DFT results

* RhPSe (space group P213), neutral Rh vacancy, Rh-rich: DFT (r2SCAN) defect formation enthalpy ΔHf 4.86 eV